Computed values

We ran LC-ωPBE-D3(BJ)/SMD//B3LYP-D4 on the aqueous cleavage of the Si-O bond of SiF3-OSi(CH3)3 (a cluster model of a silylated oxide or low-k film) by H3PO4 (3 further explicit waters, etchant at 1 mol/L, associative path) (remark: this method missed its lab check) and found that its Gibbs free energy change at 25 °C on going from the separated reactants to transition state 4 (breaking of the Si-O bond) is 52.8 kJ/mol and its free energy of the product complex with respect to the isolated reactants at 25 °C is 33.2 kJ/mol.
We ran r2SCAN-D4/SMD//B3LYP-D4 on the reaction in water of the OH⁻ anion with the silicon nitride model compound SiF$_3$-NHSiH$_3$ to break the Si–N bond (associative pathway, 3 additional explicit waters, etchant concentration 1 mol/L) (remark: this method missed its lab check) and found that its Gibbs free energy change at 25 °C on going from the separated reactants to transition state 4 (breaking of the Si-N bond) is -42.5 kJ/mol and its free energy of the product complex with respect to the isolated reactants at 25 °C is -93.3 kJ/mol.